Simulation summary

Q: What does r2SCAN+rVV10 give for La3PTe2 (C2/c)?
A: The energy of formation is -1.87 eV per atom.

Q: What does r²SCAN give for CaZr(PO4)2 (Pnma)?
A: The electron density of states mass is 16 m_e, the effective density of conduction states at 300 K is 1.6e+21 per cm³, the distance to the next conduction band is 0.00 eV, the hole mass is 3.1 m_e, the hole density of states mass is 5.3 m_e and the effective density of valence states at 300 K is 3e+20 per cm³.

Task: estimate the r2SCAN+U shifted to the HSE06 gap result for grattarolaite (Fe3O3(PO4)) (R3m).
Answer: refractive index at long wavelengths 1.96, electronic permittivity 3.86, refractive index at 589 nm 2.03, birefringence at long wavelengths 0.034, birefringence at 589 nm 0.039 and Abbe number 18

Q: What does r2SCAN+rVV10 give for SrS2O6 (strontium dithionate) (R3)?
A: The nearest neighbours (S–O) is 1.46 Å and the nearest neighbours (Sr–O) is 2.51 Å.

Q: What does r²SCAN give for ScMgCo (Cmcm)?
A: The quadrupole coupling size (Mg) is 6.34 MHz, the highest NQR line (Mg) is 1.89 MHz, the field gradient Vzz (Co) is -4.02 ×10²¹ V/m², the field gradient's asymmetry (Co) is 0.45, the quadrupole coupling size (Co) is 40.8 MHz and the highest NQR line (Co) is 8.56 MHz.

Q: What does r²SCAN give for Sc4GaTe2Se (P2/m)?
A: The energy of formation is -1.29 eV per atom.

Q: What does r2SCAN+SOC give for K2AlF5·H2O (Cmcm)?
A: The valence spin splitting is 0.00 meV, the valence spin splitting coefficient α is 0.00 eV Å, the conduction spin splitting is 0.00 meV and the conduction spin splitting coefficient α is 0.00 eV Å.

Q: What does r2SCAN+rVV10 give for Tl2YGaBr6 (R3)?
A: The hole mass (in the ab plane) is 0.84 m_e and the hole mass (along c) is 3.6 m_e.